1. double perovskite Ca2FeOsO6 [P21/c]: r2SCAN+U magnetisation 0.20 T, lead of parallel spins over the best other order 9 meV per magnetic atom
2. SrIrO3 [Cmcm, orthorhombic]: r2SCAN magnetisation 0.00 T, lead of parallel spins over the best other order -7 meV per magnetic atom
3. K2NiO3 [Cmcm]: r2SCAN+U magnetisation 0.00 T
4. Mg4RhZn [I422, tetragonal]: r2SCAN-L magnetisation 0.00 T, size of the spin polarisation at Fermi level 0.00 %